Calculated properties

1. a-InGaZnO₄, O atom (of a hydroxyl; neighbours Ga at 1.96 Å (which has 4 O), Zn at 2.16 Å (4 O), Ga at 2.17 Å (5 O); H at 0.984 Å; 0.98 Å from the defect) at interstitial H (charge -1; as a hydroxyl; nearest metals Zn at 2.3 Å, Ga at 2.3 Å, Ga at 2.5 Å, Ga at 2.6 Å and Zn at 2.9 Å): HSE06 ΔSCF on r2SCAN geometries (remark: a learned potential made the glass; it may ionize in a larger cell; metals trap two of the electrons, and in HSE06 such forms are almost never as stable as charge +1; without the cell's charged background, about 0.2 eV higher per unit of positive charge) core-level O 1s binding-energy shift (relative to its element's mean in the defect-free film) 0.97 eV
2. dehydrated a-SiO₂ surface carrying free OH groups (1.4 per nm²) alongside strained, exposed Si atoms, O atom (in C2F3O2; bonded to C) of reacted CF3COOH (split into C2F3O2 (on Si) and H (on O)), coverage = 0.69/nm2: r2SCAN ΔSCF on r2SCAN+rVV10 geometries (remark: not checked against measurements; one small patch, and a learned potential made the glass; the surface is metastable, as it has a lower form; other products may be lower) core-level O 1s binding-energy shift (relative to O bonded to C in gaseous CF3COOH) -0.61 eV, initial-state part of the O 1s shift (relative to O bonded to C in gaseous CF3COOH) 0.37 eV, final-state (screening) part of the O 1s shift (relative to O bonded to C in gaseous CF3COOH) -0.98 eV